1. PdSn, (110) thin film, ~10 Å thick, outermost Sn replaced by Ge: HSE06 calculated E<sub>gap</sub> 0.00 eV
2. Ti4Ni2P3 (space group Amm2), (010) surface, 5.4 Å film: MACE-MPA-0 (machine-learned potential) specific surface energy 1.96 J/m^2